Computed values

Crystal & Symmetry & System & Method & Highest power factor over relaxation time (300 K) [×10¹⁰ W/(m K² s)] & Highest power factor over relaxation time (600 K) [×10¹⁰ W/(m K² s)] & Highest power factor over relaxation time (900 K) [×10¹⁰ W/(m K² s)] \\
\hline
Cu₂GeO₃ & Cc & n-type conduction & HSE06 + spin-orbit coupling & 3.2 & 8.8 & 16 \\